First-principles data

Q: What does r²SCAN+rVV10 give for Cs6Ge3Br2Cl10 (Cm)?
A: The formation energy is -1.73 eV per atom.

Task: estimate the HSE06 result for AlOI (Pca21).
Answer: computed Eg (direct) 2.80 eV